DFT results

## SiO$_{2}$ on (001)-oriented Si, Si dangling bond (backed by three Si, a model of the Pb1 centre) near the interface, 0.6 Å into the Si from interface 2, total charge 0, reaction: Si• + H2 → Si-H + H
RPBE results
remark: one path at one site in one model; the same calculation in HSE06 missed its lab check
barrier for the forward reaction: 1.13 eV

## threefold-coordinated C atom (Si_3≡C•) near the interface of SiO$_{2}$ on polar 4H-SiC faces, 0.8 Å into the 4H-SiC from interface 2, the C face, (000-1), of 4H-SiC against SiO2, total charge 0, reaction: C• + H2O → C-OH + H
LC-ωPBE results
remark: one path at one site in one model; not checked against measurements
barrier for the forward reaction: 2.65 eV
reverse activation energy: 1.11 eV
E$_{FS}$ − E$_{IS}$: 1.53 eV

## O vacancy in the near-interface region of SiO$_{2}$ on strained Si$_{0.75}$Ge$_{0.25}$(001) (matched to Si), 5.7 Å into the amorphous SiO2 from interface 1, total charge 0, reaction: Si-Si + H2 → Si-H + H-Si
RPBE results
remark: one path at one site in one model; not checked against measurements
barrier for the forward reaction: 1.75 eV
reverse activation energy: 2.89 eV
E$_{FS}$ − E$_{IS}$: -1.14 eV

## near-interface regular Zn–O bond, a-SiO$_{2}$ on a-InGaZnO$_{4}$, 0.6 Å into the amorphous SiO2 from interface 1, total charge 0, reaction: Zn-O + HCl → Zn-Cl + H-O
DFT-r2SCAN results
remark: one path at one site in one model; not checked against measurements
barrier for the forward reaction: 2.57 eV
reverse activation energy: 0.36 eV
E$_{FS}$ − E$_{IS}$: 2.21 eV